Calculated properties

At the DD-PBE0 on HSE06 geometries level, the C–Li complex (CN–LiAl) in wurtzite aluminium nitride (space group #186) (charge -2, spin 1/2, about C3v symmetry, nucleus: Al with 4 N at 1.87 to 1.90 Å, 4.25 Å from the atom with the most spin, mean of 6 alike) shows a quadrupole coupling eQVzz/h of ²⁷Al of 2.21 MHz and a net spin on the atom (in its Voronoi cell) of 0.002 electrons.